Computed values

the Rb2HOCl (010) surface in P21/m (8.8 Å film) was studied in hybrid DFT (HSE06), where its calculated smallest direct gap equals 4.672 eV.

the Cd2ZnTe3 (100) surface in C2 (20.2 Å film) was studied in HISS+SOC, where its electron affinity equals 3.70 eV.

Au2Zn3 in P-3m1 was studied in GAM (remark: doubtful: it includes the strain energy of another functional's geometry), where its formation energy equals 0.04 eV per atom.

Ca2MgAu3Al4 in C222 was studied in optB88-vdW, where its density of states within about 0.4 eV of the Fermi level equals 0.500 states/eV per atom.

D019 Fe3Ga was studied in PBEsol+DMFT, where its largest lasting moment of a d shell in the paramagnet equals 1.466 μB and its largest instantaneous moment of a d shell equals 2.183 μB.

Ba3AlN3 in P63/m was studied in hybrid DFT (HSE06), where its calculated widest gap near the Fermi level equals 1.134 eV and its calculated gap between filled and empty levels equals 1.134 eV.

Within hybrid DFT (HSE06), the Mg3La4Y (110) surface in P4/mmm (13.6 Å film) is found to have a work function of 2.98 eV.

The (001) surface of RhGe in Pnma (9.7 Å film) was studied in DFT (PBEsol), where its surface energy equals 1.83 J/m².

the CsAuTeSe2 (001) surface in C2/c (3.6 Å film) was studied in hybrid DFT (HSE06), where its calculated band gap equals 2.66 eV.

Within hybrid DFT (HSE06), LaBS3 in P21/m is found to have an electron effective mass of 0.83 electron masses.

Within hybrid DFT (HSE06), the GaAlBAs3 (100) surface in Imm2 (9.4 Å film) (remark: doubtful: it includes the strain energy of another functional's geometry) is found to have a surface energy of 0.71 J/m².

Sc2PAs in P63/mmc was studied in AM05 (remark: doubtful: it includes the strain energy of another functional's geometry), where its formation energy equals -1.45 eV per atom.